Simulation summary

Formula, Symmetry, Case, Method, Result
La2Ni3PtAs4, P-4m2, -, r2SCAN, average Bader volume of La 20.4 Å3; average Bader volume of Ni 13.2 Å3; average Bader volume of Pt 20.6 Å3; average Bader volume of As 19.0 Å3
Y3Te4, C2/m, -, r²SCAN+rVV10, plasma frequency ωp 3.11 eV; Fermi-surface rms average of vF 6.28 ×10⁵ m/s; ρ·λ 33.0 ×10⁻¹⁶ Ω m²; minimum unscreened plasma frequency 2.77 eV; maximum Drude plasma frequency 3.43 eV; product of resistivity and electron mean free path along the most favourable axis 27.1 ×10⁻¹⁶ Ω m²
Sr2ZnRuO5, Cmc21, -, r2SCAN, spacing between the uppermost valence band and the next one of like spin 0.00 eV
RbCeHgSe3, Cmcm, -, r²SCAN+rVV10, dNN(Hg–Se) 2.61 Å; dNN(Ce–Se) 3.00 Å; dNN(Rb–Se) 3.44 Å
SrNi4O8, R-3m, -, r²SCAN+U, effective mass of electrons in the (001) plane 2.0 m_0; conduction-band effective mass along c 15 m_0
Yb2Co3Ga9, Cmcm, -, r2SCAN, worst-axis ρ0λ 33.6 ×10⁻¹⁶ Ω m²
Ag2PbThBr8, P-1, -, r²SCAN+rVV10, E_f -1.17 eV/atom
Ca2NiRuSn4, Amm2, -, r2SCAN, worst-axis ρ0λ 32.0 ×10⁻¹⁶ Ω m²
TiNb2Ru5B2, P4/mbm, -, r2SCAN, modulus of rigidity 157 GPa; tensile modulus 397 GPa; Poisson's ratio ν 0.26; calculated density 9.75 g cm⁻³; bulk modulus of elasticity 279 GPa; universal elastic anisotropy (AU) 0.04
Ag2HfTeO6, Fm-3m, -, r2SCAN, bulk modulus divided by modulus of rigidity 2.02; vl 6.24 km s⁻¹; S-wave velocity VS 3.41 km s⁻¹; Debye velocity 3.80 km s⁻¹; T_Debye 488 K; lower limit of lattice thermal conductivity 1.4 W/m·K
Y3Ir2Cu2Si4, Immm, -, r2SCAN, modulus of rigidity 85.1 GPa; tensile modulus 212 GPa; Poisson's ratio ν 0.24; calculated density 7.64 g cm⁻³; bulk modulus of elasticity 138 GPa; universal elastic anisotropy (AU) 0.11
NiFe(PO4)2, P21/m, -, r²SCAN+U shifted to the HSE06 gap, theoretical excess of the optical onset over the energy gap 0.04 eV; direct-transition absorption onset at α = 10 × 10⁴ cm⁻¹ 1.51 eV; α_dir(589 nm) 26 per μm; limiting efficiency of a 0.5-micrometre-thick solar cell based on the direct absorption spectrum 31.2 %
Ruddlesden-Popper Rb3Cd2Cl7, -, -, r²SCAN+rVV10, modulus of rigidity 11.2 GPa; tensile modulus 29.7 GPa; Poisson's ratio ν 0.33; calculated density 3.44 g cm⁻³; bulk modulus of elasticity 28.6 GPa; universal elastic anisotropy (AU) 1.3
C8H4KNO2, P21/c, -, r²SCAN+rVV10, 2p-projected electron count per N site in the occupied bands 3.9; occupied N 2p band centre relative to the VBM -2.74 eV; 1s-projected electron count per H site in the occupied bands 0.7; occupied H 1s band centre relative to the VBM -5.53 eV
CaPt2GaGe, P4/nmm, -, r2SCAN, E_f -0.87 eV/atom
K2Li2ZrSe4, C2/m, -, r2SCAN, mean atomic volume 24.5 Å3/atom
Zr9Ni11, I4/m, -, r2SCAN, 450 nm reflectance 52 %; 550 nm reflectance 50 %; 633 nm reflectance 50 %; 650 nm reflectance 51 %
Sr2Ir4Ge3As, P-4m2, -, r2SCAN, average Bader volume of Sr 16.9 Å3; average Bader volume of Ir 22.8 Å3; average Bader volume of Ge 15.5 Å3; average Bader volume of As 16.9 Å3
Nb4MoRu, P4/mmm, Mössbauer signal from 99Ru nuclei, r2SCAN, δ(Ru) relative to metallic Ru 0.00 mm/s; signed quadrupole coupling constant (QCC) of Ru -0.41 mm/s; electric field gradient Vzz at Ru -5.29 ×10²¹ V/m²; electric field gradient asymmetry η at the ruthenium nucleus 0.00
Mn2AgAu8, C2/m, -, r2SCAN, maximum sphere-projected spin moment 4.27 μB
Ir2ZnB2, I4/mmm, -, r2SCAN, volume-normalised absorption cross-section of a small spherical particle in water over 400–700 nm 9.9 μm²/μm³; volume-normalised absorption cross-section of a small spherical particle in water over 700–1350 nm 5.7 μm²/μm³
Y2Zn5Al3, Ibam, -, r2SCAN, "L* (CIELAB colour) 78; CIELAB a* (+ red, − green) -1; b* value 0.00; C* value in CIELAB color space 1"
Ca2Ni2Ga, Immm, -, r2SCAN, average Bader volume of Ca 14.5 Å3; average Bader volume of Ni 22.0 Å3; average Bader volume of Ga 23.2 Å3
Sr5Ru4O15, P-3c1, -, r2SCAN, average Bader volume of Sr 15.6 Å3; average Bader volume of Ru 9.8 Å3; average Bader volume of O 12.2 Å3